1. AcB₄O₁₂V₃ (space group No. 146): r²SCAN+U electron occupation of the 2p subshell per boron atom 1.0, band center ε_2p − E_VBM of occupied B states -6.15 eV, electron occupation of the 2p subshell per oxygen atom 4.9, band center ε_2p − E_VBM of occupied O states -4.51 eV
2. CaLaAu2 (space group Amm2): DFT-r2SCAN electron occupation of the 5d subshell per lanthanum atom 2.4, La 5d-band center vs. E_F (occupied states) -2.30 eV, electron occupation of the 4f subshell per lanthanum atom 0.2, La 4f-band center vs. E_F (occupied states) -2.40 eV, electron occupation of the 5d subshell per gold atom 9.7, Au 5d-band center vs. E_F (occupied states) -4.90 eV
3. TaNbVRh (space group P4mm): DFT-r2SCAN electron occupation of the 5d subshell per tantalum atom 3.9, Ta 5d-band center vs. E_F (occupied states) -2.68 eV, electron occupation of the 4d subshell per niobium atom 4.2, Nb 4d-band center vs. E_F (occupied states) -2.52 eV, electron occupation of the 3d subshell per vanadium atom 4.0, V 3d-band center vs. E_F (occupied states) -1.57 eV
4. C₁₂H₂₀N₆O₈S₂Zn (space group No. 12): r²SCAN+rVV10 electron occupation of the 3d subshell per zinc atom 10, band center ε_3d − E_VBM of occupied Zn states -4.33 eV, electron occupation of the 2p subshell per carbon atom 2.6, band center ε_2p − E_VBM of occupied C states -5.38 eV, electron occupation of the 2p subshell per oxygen atom 4.8, band center ε_2p − E_VBM of occupied O states -3.98 eV
5. GaLaNiRhSn (space group No. 129): DFT-r2SCAN electron occupation of the 5d subshell per lanthanum atom 2.1, La 5d-band center vs. E_F (occupied states) -2.44 eV, electron occupation of the 4f subshell per lanthanum atom 0.2, La 4f-band center vs. E_F (occupied states) -1.65 eV, electron occupation of the 3d subshell per nickel atom 8.9, Ni 3d-band center vs. E_F (occupied states) -1.73 eV
6. BaCaIn₂Mg₂ (space group No. 164): DFT-r2SCAN electron occupation of the 5p subshell per barium atom 6.0, Ba 5p-band center vs. E_F (occupied states) -14.09 eV, electron occupation of the 5s subshell per indium atom 1.6, In 5s-band center vs. E_F (occupied states) -5.37 eV, electron occupation of the 5p subshell per indium atom 3.6, In 5p-band center vs. E_F (occupied states) -1.35 eV
7. AgScTe₂ (space group No. 113): r²SCAN+rVV10 electron occupation of the 5p subshell per tellurium atom 4.7, band center ε_5p − E_VBM of occupied Te states -3.02 eV
8. BaBe₂Cl₈Mn (space group No. 148): r²SCAN+U electron occupation of the 5p subshell per barium atom 6.0, band center ε_5p − E_VBM of occupied Ba states -11.69 eV, electron occupation of the 3d subshell per manganese atom 5.2, band center ε_3d − E_VBM of occupied Mn states -2.61 eV, electron occupation of the 3p subshell per chlorine atom 5.5, band center ε_3p − E_VBM of occupied Cl states -2.00 eV
9. CsCuTe₃U (space group No. 63): r²SCAN+rVV10 electron occupation of the 5p subshell per cesium atom 6.0, band center ε_5p − E_VBM of occupied Cs states -8.67 eV, electron occupation of the 3d subshell per copper atom 9.8, band center ε_3d − E_VBM of occupied Cu states -2.14 eV, electron occupation of the 6d subshell per uranium atom 2.5, electron occupation of the 5f subshell per uranium atom 3.0
10. Ba₆HfS₁₄Zn₆ (space group No. 140): DFT-r2SCAN electron occupation of the 5p subshell per barium atom 6.0, band center ε_5p − E_VBM of occupied Ba states -12.25 eV, electron occupation of the 3d subshell per zinc atom 10, band center ε_3d − E_VBM of occupied Zn states -6.29 eV, electron occupation of the 5d subshell per hafnium atom 2.7, electron occupation of the 3p subshell per sulfur atom 5.3
11. Ge₂PdY₃ (space group No. 62): DFT-r2SCAN electron occupation of the 4p subshell per germanium atom 3.3, Ge 4p-band center vs. E_F (occupied states) -2.26 eV
12. GeS₃Y₄ (space group No. 139): DFT-r2SCAN electron occupation of the 4d subshell per yttrium atom 2.1, electron occupation of the 4s subshell per germanium atom 1.3, Ge 4s-band center vs. E_F (occupied states) -8.80 eV, electron occupation of the 4p subshell per germanium atom 3.2, Ge 4p-band center vs. E_F (occupied states) -2.26 eV, electron occupation of the 3p subshell per sulfur atom 4.7